First-principles data

Compound & Space group & Case & lab value & Functional & Result \\
\hline
10H-SZn & No. 186 & - & SZn (cubic, F-43m): thermal conductivity 0.27 W/(cm K) (300 K) & Boltzmann equation in r2SCAN & share of the lattice thermal conductivity that is tunnelling between modes at 300 K by the Boltzmann equation in r2SCAN 1.57 %; ratio of the lattice thermal conductivity in r2SCAN at 300 K in the best direction to that in the worst 1.34; lattice thermal conductivity in r2SCAN at 300 K in the worst direction 22.71 W/(m K); mean width of the phonons, as a share of their frequency, in r2SCAN at 300 K 1.8 %; mean lattice thermal conductivity at 300 K by the Boltzmann equation in r2SCAN 27.89 W/(m K) \\
N$_4$YZr$_3$ (100) & No. 221 & - & - & r2SCAN meta-GGA & surface energy 1.4 J/m2 \\
Ga$_2$MnTi & No. 123 & - & - & r2SCAN meta-GGA & bulk modulus 105 GPa \\
MgS$_4$Zn$_3$ & No. 121 & - & - & r2SCAN+rVV10 & volume 20 Å³/atom \\
CsTe$_3$YZn & No. 63 & - & density 5.229 g/cm³ (orthorhombic, 153 K, calculated from X-ray cell) & r2SCAN+rVV10 & density 5.21 g/cm³; energy above competing phases -20 meV/atom; cohesive energy 3.70 eV/atom \\
Ir$_3$La & No. 166 & - & - & optB86b-vdW & energy of formation -0.5 eV/atom \\
stannite CdCu$_2$GeTe$_4$ & - & - & - & r2SCAN meta-GGA & energy of formation -0.2 eV/atom \\
AuMg$_2$ (112) & No. 140 & - & - & r2SCAN meta-GGA & surface energy 1.0 J/m2 \\
NdOSbZn & No. 129 & temperature: 300, grain: 20, mass of: Sb, mass: 74.9 & - & Boltzmann equation in r2SCAN, with Sb's mass set to 74.9 & share of the lattice thermal conductivity that is tunnelling between modes at 300 K by the Boltzmann equation in r2SCAN, with one element's mass changed 4.00 %; share of the heat-carrying phonons' scattering that is by four-phonon collisions at 300 K by the Boltzmann equation in r2SCAN, with one element's mass changed 13.0 %; free path beyond which half of the heat is carried at 300 K by the Boltzmann equation in r2SCAN, with one element's mass changed 19.8 nm; lattice thermal conductivity along a at 300 K by the Boltzmann equation in r2SCAN, with one element's mass changed 5.09 W/(m K); lattice thermal conductivity along b at 300 K by the Boltzmann equation in r2SCAN, with one element's mass changed 5.09 W/(m K); lattice thermal conductivity along c at 300 K by the Boltzmann equation in r2SCAN, with one element's mass changed 2.01 W/(m K) \\
Hf$_2$O$_7$Zn$_3$ & No. 36 & - & - & an optimally tuned hybrid (PBE-based) & tuned share of exact exchange at short range 26.2 %; spread of the Wannier function that it's tuned on 1.06 Å² \\
K$_2$O$_2$Pt & No. 71 & - & - & strained cells' stresses (r2SCAN+rVV10) & longitudinal modulus, as AMSET was given it 93 GPa \\
Ge$_3$La$_5$ & No. 193 & - & - & r2SCAN meta-GGA & ratio of the second-greatest to the greatest of the three principal plasma energies 0.85; share of sunlight that a flat surface absorbs 51 %; transmittance of daylight through a film 10 nm thick 27 %; plasmonic quality −ε1/ε2 at 250 nm 0.09; reflectance at 250 nm 42 %; contrast of the reflectance between polarisations at 250 nm 1 points \\
β-GaSe (0001) & No. 194 & - & - & r2SCAN+rVV10 & surface energy 0.1 J/m2 \\
OTi$_3$Zn$_2$ (221) & No. 213 & - & - & r2SCAN+rVV10 & surface energy 2.2 J/m2 \\
Ag$_6$S$_8$SnW & No. 216 & - & - & HSE06 hybrid DFT & complexity factor of the holes in HSE06 4.5; hole mass in HSE06, in the lightest direction 1.70 mₑ; hole mass in HSE06, in the heaviest direction 1.70 mₑ; least vertical distance from the holes' band to the next, near its edge, in HSE06 0.01 eV; assured complexity factor of the holes in HSE06 4.5; assured density-of-states mass of the holes in HSE06 4.65 mₑ \\
α-Mg$_2$O$_7$V$_2$ & - & - & - & strained cells' stresses (r2SCAN) & longitudinal modulus, as AMSET was given it 178 GPa \\